Computed values

Calculations on ZnCdCu2F8 (space group Cccm) with r2SCAN (remark: doubtful: it includes the strain energy of another functional's geometry) yield an energy relative to the I422 order of -2.489 meV/atom.